{"compound": "Mo_Cu at the (101)[010] symmetric tilt grain boundary in θ-CuAl₂", "system": "substituting for Cu on the boundary plane, one solute atom per 0.92 nm²", "method": "r²SCAN", "remark": "not checked against measurements; a lower structure of the clean boundary exists", "solute segregation energy, referenced to a substitutional site in bulk CuAl₂ (negative values favour segregation) [eV]": -0.17}